Simulation summary

Task: estimate the AM05 result for a neutral Si vacancy (next to 1 Mo, 3 Nb, 9 Si and 1 Ti) in TiNb2MoSi8 in C222 (24-atom cell).
Answer: density of states within about 0.4 eV of the Fermi level 0.388 states/eV per atom

Task: estimate the GFN1-xTB (tight binding) result for Si2CGe in P3m1.
Answer: density of states within about 0.4 eV of the Fermi level 0.068 states/eV per atom

Task: estimate the vdW-DF-cx result for Pt substituting for Fe in L10 NiFe in P4/mmm (1 in 16).
Answer: density of states within about 0.4 eV of the Fermi level 0.833 states/eV per atom, spin polarisation near the Fermi level -31.92 %, net spin moment of the cell 49.01 μB and largest spin moment on one atom 2.611 μB

Q: What does revPBE give for Pt(Co) in cobalt triphosphide skutterudite (1 out of 8) (remark: doubtful)?
A: The density of states within about 0.4 eV of the Fermi level is 0.167 states/eV per atom.

Task: estimate the GGA-PBEsol result for monoclinic Ir3Te2Se4 in Cm, monoclinic.
Answer: density of states within about 0.4 eV of the Fermi level 0.230 states/eV per atom and energy of mixing from IrTe2 and IrSe2 in the C2/m structure -0.292 meV/atom

Q: What does GGA-PBE give for a neutral Ta vacancy in ZrTa2Si6 in C222 (36-atom cell)?
A: The density of states within about 0.4 eV of the Fermi level is 0.300 states/eV per atom.

Task: estimate the GGA-PBEsol result for TaPb2SiGe4 in P-42m (remark: doubtful).
Answer: density of states within about 0.4 eV of the Fermi level 0.467 states/eV per atom

Q: What does r2SCAN+rVV10+SOC give for CeNi2GaP in Fmm2?
A: The density of states within about 0.4 eV of the Fermi level is 1.332 states/eV per atom.

Task: estimate the PBE+D3(BJ) result for Si(As) (site 3 of 8) in monoclinic As4P in Cm, monoclinic (1 out of 24).
Answer: density of states within about 0.4 eV of the Fermi level 0.161 states/eV per atom

Task: estimate the vdW-DF-cx result for tetragonal Al6AgAuLa2 in P4mm, tetragonal.
Answer: density of states within about 0.4 eV of the Fermi level 0.294 states/eV per atom

Task: estimate the GGA-PBEsol result for N(O) (site 6 of 8) in monoclinic MoTiW2O8 in Cm, monoclinic (4.17% N doping).
Answer: density of states within about 0.4 eV of the Fermi level 0.225 states/eV per atom

Q: What does GGA-PBEsol give for V(S)^{0} (6-fold site) in hexagonal Nb3S4 in P63/m, hexagonal (28-atom supercell)?
A: The density of states within about 0.4 eV of the Fermi level is 0.464 states/eV per atom.

Q: What does r²SCAN give for Te(Th)^{0} in tetragonal ThSbTe in P4/nmm, tetragonal (24-atom supercell)?
A: The density of states within about 0.4 eV of the Fermi level is 0.402 states/eV per atom.

Task: estimate the GGA-PBEsol result for rhombohedral Pb3BiK2 in R-3m, rhombohedral (remark: doubtful: the k-mesh, or the interpolation on it, may be too coarse).
Answer: density of states within about 0.4 eV of the Fermi level 0.429 states/eV per atom and energy of mixing from KBi2 and KPb2 in the Fd-3m structure -1.972 meV/atom

Q: What does r2SCAN+rVV10 give for HfZr3C4 in I4/mmm?
A: The density of states within about 0.4 eV of the Fermi level is 0.135 states/eV per atom.

Q: What does LDA give for delta′-dititanium nitride in I41/amd, tetragonal?
A: The density of states within about 0.4 eV of the Fermi level is 0.476 states/eV per atom.

Task: estimate the r²SCAN result for Ga substituting for Zn in CuZnO2 in P3m1 (11.1% Ga).
Answer: density of states within about 0.4 eV of the Fermi level 0.658 states/eV per atom

Task: estimate the GGA-PBEsol result for Rh(Pb)^{0} (8-fold site) in shandite-type Pb2Rh3Se2 (28-atom supercell).
Answer: density of states within about 0.4 eV of the Fermi level 0.664 states/eV per atom

Q: What does AM05 give for orthorhombic ordered Hf0.5Ti0.5Si in Pmc21, orthorhombic?
A: The density of states within about 0.4 eV of the Fermi level is 0.368 states/eV per atom.

Q: What does GGA-PBEsol give for Te(i)^{0} in orthorhombic ReMoS2Te2 in Imm2, orthorhombic (24-atom supercell)?
A: The density of states within about 0.4 eV of the Fermi level is 0.331 states/eV per atom.

Q: What does GGA-PBEsol give for Pb(In) (next to 3 As and 1 Sb) in trigonal In3AsSb2 in P3m1, trigonal (16.7% Pb doping)?
A: The density of states within about 0.4 eV of the Fermi level is 0.168 states/eV per atom.

Task: estimate the MS2 result for Si(As) (4-fold site) in rhombohedral NiFeAs4 in R-3m, rhombohedral (1 out of 16).
Answer: density of states within about 0.4 eV of the Fermi level 0.458 states/eV per atom

Task: estimate the GGA-PBE result for W substituting for Hf (site 1 of 3) in Hf3P2 in Pnma (1 in 24).
Answer: density of states within about 0.4 eV of the Fermi level 0.455 states/eV per atom

Task: estimate the AM05 result for Pt(Ni)^{0} in orthorhombic NiPtSi2 in Pmc21, orthorhombic (32-atom supercell).
Answer: density of states within about 0.4 eV of the Fermi level 0.266 states/eV per atom